First-principles data

According to r2SCAN meta-GGA, WMgYNaO6 (Pc) has a bulk modulus of 146 GPa.

According to r2SCAN+rVV10, BaGe2 (Pnma) has a bulk modulus of 34 GPa.

At the r2SCAN+U level, Cr4Sn3GeP8O32 (Cm) shows a bulk modulus of 49 GPa.

According to r2SCAN+D4, Tb2GeCl2 (P-3m1) has a bulk modulus of 29 GPa.

At the r2SCAN+rVV10 level, Mn15Sr8NaSb16 (Cm) shows a bulk modulus of 45 GPa.

At the r2SCAN+rVV10 level, Cd2TeSe (I-42d) shows a bulk modulus of 48 GPa.

At the DFT-LDA level, Hf3BN2 (Immm) shows a bulk modulus of 258 GPa.

According to r2SCAN meta-GGA, La2RhAu (P21/m) has a bulk modulus of 70 GPa.

At the r2SCAN+rVV10 level, CuZr6O (P-1) shows a bulk modulus of 117 GPa.

At the r2SCAN meta-GGA level, ferroelectric NbLiO3 (R3c) shows a bulk modulus of 117 GPa. In the lab, it shows a bulk modulus of 112 GPa.

At the r2SCAN meta-GGA level, BeCu2SiSe4 (I-42m) shows a bulk modulus of 76 GPa.

At the r2SCAN meta-GGA level, InRu2Gd2 (P4/mbm) shows a bulk modulus of 94 GPa.

At the r2SCAN meta-GGA level, Sr2H3I (P-3m1) shows a bulk modulus of 35 GPa.

At the r2SCAN meta-GGA level, Ti5ZrC3 (C2/m) shows a bulk modulus of 185 GPa.

At the r2SCAN+rVV10 level, Au2Ba (P6/mmm) shows a bulk modulus of 55 GPa.

According to r2SCAN meta-GGA, AlIn3Ag3 (R-3) has a bulk modulus of 64 GPa.